Formula & Symmetry & System & Method & Remark & Result \\
\hline
hexagonal Ta2V3Rh & #194 & substitutional Ti on the Ta site (Ti_Ta), 1/12 substitution & BEEF-vdW & - & density of states within about 0.4 eV of the Fermi level 0.999 states/eV per atom \\
Pt3Ag2 & - & film with its surfaces parallel to the (0001) planes, ≈12 Å thick, Pt → Ni substitution at the outermost Pt sites & HSE06 & - & net moment 0.35 μB/atom \\
orthorhombic Ba2SrGe6 & #71 & substitutional Ta on the Sr site (Ta_Sr), 1/4 substitution & WC & - & density of states within about 0.4 eV of the Fermi level 0.288 states/eV per atom \\
Pd3Pt3Ge8 & P2/m & - & SG4 & doubtful: it includes the strain energy of another functional's geometry & energy of formation -0.39 eV/atom \\
monoclinic Ca4Cu2S5O & #12 & - & MACE-MPA-0 (machine-learned potential) & - & elastic Debye temperature 350.6 K \\
orthorhombic Mg2PdO4 & #74 & substitutional Be on the Mg site (Be_Mg) (6-fold site), 1/16 substitution & r2SCAN+D3(BJ) & - & theoretical widest gap near the Fermi level 1.118 eV; theoretical gap between filled and empty levels 1.118 eV \\
CaPtGa2 & Cmcm & (010) surface, 15.1 Å film & SevenNet-0 (machine-learned potential) & - & surface energy 0.49 J/m2 \\
orthorhombic Ta3NbW4 & #47 & substitutional Sc on the Ta site (Sc_Ta) (site 1 of 2), 8.33% Sc doping & HSE06 & - & density of states within about 0.4 eV of the Fermi level 0.672 states/eV per atom \\
monoclinic TlHClBr(010) surface & #8 & 15.0 Å thick film & HISS & - & electron affinity 2.24 eV \\
Fe2Pt & Fd-3m & Co substituting for Pt, 1 in 8 & PBEsol+DMFT & - & largest lasting moment of a d shell in the paramagnet 2.165 μB; largest instantaneous moment of a d shell 2.553 μB \\
trigonal Sn5Ge5Si2 & #156 & substitutional Pb on the Ge site (Pb_Ge) (site 1 of 5), 1/15 substitution & PBEsol+D3(BJ) & - & theoretical gap between filled and empty levels 0.000 eV \\
Ti3Sn2N5 & C2/m & (100) surface, 5.0 Å film & PBEsol & - & density of states within about 0.2 eV of the Fermi level 0.234 states/eV per atom \\